Formula & Case & Theory & Remark & Result \\
\hline
gaseous Fe(dmamp)2 & dmamp: 1-dimethylamino-2-methyl-2-propoxo & PBE0-D3(BJ) & a ground state's spin is unsure & Fe-O bond length (central atom to ligand) 1.871 Å; Fe-N bond length (central atom to ligand) 2.221 Å; q$_{IAO}$ of the central Fe 1.24 e; Bader charge of the central Fe atom 1.32 e \\
gaseous Fe(OH)2⁻ & quartet, anion of: dihydroxoiron & ωB97X-D3(BJ) & - & center-to-ligand Fe-O separation 1.856 Å; oxygen–iron–oxygen angle 174 degrees \\
gaseous Fe(hfac)3 & hfac: hexafluoroacetylacetonato & PBE0-D3(BJ) & a ground state's spin is unsure & Fe-O bond length (central atom to ligand) 2.014 Å; q$_{IAO}$ of the central Fe 1.85 e; Bader charge of the central Fe atom 2.00 e \\
gaseous Fe(acac)⁻ & quintet, anion of: (acetylacetonato)iron & ωB97X-D3(BJ) & - & center-to-ligand Fe-O separation 2.112 Å; oxygen–iron–oxygen angle 83 degrees \\